According to DFT (r2SCAN), a Ga atom (bonded to 4 O; 3.80 Å from the defect) at an O vacancy (charge 0; the missing O was bonded to 2 In and 1 Zn; nearest metals Zn at 1.7 Å, In at 1.8 Å, In at 2.2 Å, Zn at 2.7 Å and Zn at 3.1 Å) in InGaZnO4 with an amorphous structure (remark: such values missed their lab check; a learned potential made the glass) has a quadrupole interaction constant C_Q of the ⁷¹Ga nucleus of 14.0 MHz and a ηQ of 0.76.
According to rev-vdW-DF2, the reaction Al(dmap)(CH3)2* → Al(dmap)(CH3)* + CH3* on Cu(111) (dmap: 1-dimethylamino-2-propoxide) (remark: this method puts whole depositions too far uphill) has a reaction energy for separately adsorbed reactants and products of 0.06 eV.